Simulation summary

Pb7SSe3Te3 (space group Cm, monoclinic), [100]–[010] shear strain: +3% by DFT (r2SCAN) (remark: doubtful: the cells may differ in a second way, such as a distortion that only some of them made, so their differences needn't come from the stated change) -> mean distance to the nearest neighbour 2.992 Å, shortest distance from Se to its first shell of neighbours 2.962 Å, longest distance from Se to its first shell of neighbours 3.378 Å
Ta3Al5 (space group Pmmm, orthorhombic), biaxially strained by +2.4% in the (010) plane, cell otherwise fixed by DFT (r2SCAN) -> mean distance to the nearest neighbour 2.810 Å, shortest distance from Al to its first shell of neighbours 2.783 Å, longest distance from Al to its first shell of neighbours 3.034 Å